First-principles data

LiAgCl₂ (Pmn2₁) was studied in r2SCAN meta-GGA, where its heat of formation equals -1.3 eV atom⁻¹. Within DFT (PBE), Ga₇Sb₄As₃ (R3m) is found to have a heat of formation of -0.2 eV atom⁻¹. β-SbO2 (C2/c) was studied in PBE+D3 (remark: doubtful: it includes the strain energy of another functional's geometry), where its heat of formation equals -1.3 eV atom⁻¹. As measured, Sb2O4 (phase not stated) has a formation enthalpy of -213 kcal/mol (298 K). Within DFT-LDA, Ag₃Cu₃Sn₂ (Pm) is found to have a heat of formation of 0.0 eV atom⁻¹. Within DFT (PBE), Mn₃NiO (P4/mmm) (remark: doubtful: it includes the strain energy of another functional's geometry) is found to have a heat of formation of -0.1 eV atom⁻¹. Within MACE-MPA-0 (machine-learned potential), DyAuGe (P63mc) is found to have a heat of formation of -0.8 eV atom⁻¹. Within PET-OMAD-S (machine-learned potential), PbSiAs₂ (R3m) (remark: doubtful: it includes the strain energy of another functional's geometry) is found to have a heat of formation of 0.1 eV atom⁻¹. BaTaO3 (Pm-3m) was studied in r2SCAN meta-GGA, where its heat of formation equals -3.1 eV atom⁻¹. Within DFT (PBEsol), Cd5S2Se2Te (I-4m2) is found to have a heat of formation of -0.5 eV atom⁻¹. Within DFT-LDA, TaReAl₁₀ (P312) is found to have a heat of formation of -0.2 eV atom⁻¹. Within DFT (PBE), ZrMn₉In₂ (P4/mbm) is found to have a heat of formation of 0.1 eV atom⁻¹. Within rev-vdW-DF2, ZrScInC (P6̄m2) (remark: doubtful: it includes the strain energy of another functional's geometry) is found to have a heat of formation of -0.7 eV atom⁻¹. CSi₉ (I4̄m2) was studied in revTPSS (remark: doubtful: it includes the strain energy of another functional's geometry), where its heat of formation equals 0.1 eV atom⁻¹. Within MACE-MPA-0 (machine-learned potential), CoAg (P-6m2) is found to have a heat of formation of 0.5 eV atom⁻¹. ordered Sn₀.₄Si₀.₆ (Cm) was studied in PET-MAD-S 1.6 (machine-learned potential), where its heat of formation equals 0.1 eV atom⁻¹. Within PBE+U, CrNiSiO₅ (C2/c) is found to have a heat of formation of -2.3 eV atom⁻¹. RuFeTe₂Se₂ (P2/m) was studied in DFT (PBE) (remark: doubtful), where its heat of formation equals -0.3 eV atom⁻¹. Within PBE+D3(BJ), AlB₂As₃ (P6̄m2) is found to have a heat of formation of 0.3 eV atom⁻¹. Within r2SCAN meta-GGA, SnTiSe4 (P-3m1) (remark: doubtful: it includes the strain energy of another functional's geometry) is found to have a heat of formation of -0.8 eV atom⁻¹. Pb₃HfSn₂O₉ (Cmmm) was studied in r2SCAN meta-GGA, where its heat of formation equals -2.0 eV atom⁻¹. LuGaO₃ (C2/m) was studied in SevenNet-0 (machine-learned potential), where its heat of formation equals -2.8 eV atom⁻¹. Within DFT (PBE), NbCrAlC (P6₃mc) (remark: doubtful: it includes the strain energy of another functional's geometry) is found to have a heat of formation of -0.3 eV atom⁻¹. Within RPBE, BaTiO₃ (Amm2) is found to have a heat of formation of -2.9 eV atom⁻¹. In experiments on BaTiO3 (α), the formation enthalpy is -3.424 eV/atom (298 K). PtNiCu₂ (R3̄m) was studied in DFT (PBEsol), where its heat of formation equals 0.0 eV atom⁻¹.